Calculated properties

TaV2C2 in R-3m by optPBE-vdW → volume 11 Å³/atom
KVN<sub>2</sub> in Fd-3m, no. 227 by PBEsol (remark: doubtful: two programs disagree under PBEsol) → energy of formation -0.7 eV/atom
cubic SrSnO<sub>3</sub> in Pm-3m, no. 221, +1.5% equibiaxial strain in (111) by AM05 → mean electron mass 0.18 m_e
AlSH in P1, no. 1 by HSE06+D3(BJ) (remark: doubtful: it includes the strain energy of another functional's geometry) → energy of formation -0.7 eV/atom
CsNpAgS<sub>3</sub> in Cmcm, no. 63, +3.6% equibiaxial strain in (001) by LDA → density of states within about 0.4 eV of the Fermi level 1.100 states/eV per atom, spin polarisation near the Fermi level 99.99 %, largest spin moment on one atom 3.208 μB
V<sub>8</sub>Ag in I4/mmm, no. 139 by PBEsol → volume 13 Å³/atom
Ta<sub>5</sub>Sn<sub>3</sub> in I4/mcm, no. 140 by PBEsol (remark: doubtful: the average over energy may be far from the value at the Fermi level itself, and can even change the other way) → density of states within about 0.4 eV of the Fermi level 0.567 states/eV per atom
RbLiSnF<sub>6</sub> in P312, no. 149 by GW (G0W0 from PBEsol) → calculated band gap 9.9 eV
Al<sub>3</sub>S<sub>4</sub> in P-43m, no. 215 by MACE-MPA-0 (machine-learned potential) → energy of formation -0.9 eV/atom
MoIr3Pt4 in I4/mmm by PET-OMat-S (machine-learned potential) → bulk modulus 279 GPa
ordered Mg<sub>0.25</sub>Zn<sub>0.75</sub>Se in P-43m, no. 215 by r2SCAN → energy of formation -1.0 eV/atom
Sn<sub>4</sub>Ge<sub>2</sub>S<sub>3</sub>Te<sub>3</sub> in P3m1, no. 156 by r2SCAN → volume 27 Å³/atom
TaTi<sub>5</sub>O<sub>12</sub> in C2/m, no. 12 by PET-OMat-S (machine-learned potential) (remark: without LO-TO splitting) → top optical phonon 765 cm-1
W2Pt4Ni3 in C2/m, +1.2% uniaxial strain along [100] by r2SCAN → calculated band gap 0.0 eV
ZrMo4Se10 in P-3m1 by HSE06 (remark: doubtful: it includes the strain energy of another functional's geometry) → energy of formation -0.6 eV/atom
Ti5MoFe6 in Immm by SevenNet-l3i5 (machine-learned potential) (remark: without LO-TO splitting) → top optical phonon 276 cm-1